Calculated properties

HfO2(-111) (monoclinic phase), bare surface modified by O → S exchange at 0.8 nm⁻², recoil ejection of Hf from the surface, kick along the outward normal to the Hf atom, which has 5 Hf-O and 1 Hf-S bonds to the surface and lies 1.13 Å below the highest atom, 1.31 nm² cell at 0 K, one trajectory after a recoil of 17.93 eV, the departing fragment being the kicked atoms with any ligands that hung on them, less any that have broken away | r2SCAN molecular dynamics | surface-ward force on the departing fragment at 129.43 fs 0.71 eV/Å | surface-ward force on the departing fragment at 170.8 fs 2.34 eV/Å | surface-ward force on the departing fragment at 231.33 fs -1.89 eV/Å | surface-ward force on the departing fragment at 284.56 fs -2.28 eV/Å